Simulation summary

DFT-PBEsol run on mohite (SnCu2S3), (010)-oriented surface, 17.2 Å thick film finished: surface energy per unit area = 0.50 J/m2
DFT-PBE run on VTaC2 [P4/mmm], (110) surface, 4.4 Å film finished: surface energy per unit area = 1.56 J/m2
CHGNet 0.3.0 (machine-learned potential) run on B27 FeB, (001)-oriented surface, 6.0 Å thick film finished: surface energy per unit area = 1.72 J/m2
DFT (LDA) run on chalcopyrite InCuS2 [I-42d, No. 122], (110)-oriented surface, 5.8 Å thick film (remark: doubtful: it includes the strain energy of another functional's geometry) finished: surface energy per unit area = 0.71 J/m2
PBE+D3(BJ) run on GeSiO4 [P2_1/c, No. 14], (010)-oriented surface, 4.3 Å thick film (remark: doubtful: it includes the strain energy of another functional's geometry) finished: surface energy per unit area = 1.21 J/m2
EAM (force field) run on WTa [Cmmm, No. 65], (010)-oriented surface, 11.5 Å thick film finished: surface energy per unit area = 2.26 J/m2
DFT-PBE run on ZnCoRuGe [F-43m, No. 216], (110)-oriented surface, 6.2 Å thick film (remark: doubtful: it includes the strain energy of another functional's geometry) finished: surface energy per unit area = 1.66 J/m2
DFT-PBEsol run on L12 GaFe3, (111)-oriented surface, 4.2 Å thick film finished: surface energy per unit area = 2.16 J/m2